* BaGaSnH [#156]: HSE06 hybrid DFT mh* (harmonic average over directions) 0.090 m_e
* TbYCuInC [#47], 1 + 1 superlattice: SevenNet-0 (machine-learned potential) VRH shear modulus G 29.37 GPa, modulus of elasticity (Hill average) 78.89 GPa, highest zone-center phonon frequency of the computed cell 754.2 1/cm, Poisson's ratio (Voigt–Reuss–Hill average) 0.343, longitudinal wave speed cL in a polycrystal 4.156 km/s, vt (polycrystal) 2.030 km/s
* ScTiAu2 [Pmm2], 1 + 1 superlattice: WC formation enthalpy -0.60 eV atom⁻¹
* HfZrB4 [#191], 1 + 1 superlattice: HSE06 hybrid DFT formation enthalpy -1.10 eV atom⁻¹
* TaMoC2 [#187], 4 + 4 superlattice: MS-PBEl (remark: doubtful: it includes the strain energy of another functional's geometry) formation enthalpy -0.11 eV atom⁻¹
* TaWCo8Cu2 [#115], 1 + 1 superlattice: MS2 power reflection coefficient at 589 nm 61.92 %, RI at 589 nm 3.434, imaginary refractive index (589 nm) 4.051, RI at 193 nm 1.098, imaginary refractive index (193 nm) 2.391
* CaCoAuSiGe [#44], 1 + 1 superlattice: HSEsol (remark: doubtful) mean atomic volume 17.7 Å³ per atom
* Pt2B [P63/mmc]: PET-OMat-S (machine-learned potential) mean atomic volume 13.0 Å³ per atom
* LaCmBr3Cl3 [#174], 1 + 1 superlattice: MVS maximum atom-resolved spin moment 6.575 μ_B
* WCo [#51]: r2SCAN meta-GGA mass density 15.68 g/cm³, mean nearest-neighbor separation 2.575 Å, a-axis length 4.271 Å, lattice constant b 2.643 Å, unit cell dimension c 4.553 Å, average nearest-neighbor distance around Co (CN = 12) 2.624 Å
* CaMg2S3 [P-3m1]: r2SCAN meta-GGA mean atomic volume 19.3 Å³ per atom
* cobalt monosilicide [#12]: PET-OMat-S (machine-learned potential) mean atomic volume 11.9 Å³ per atom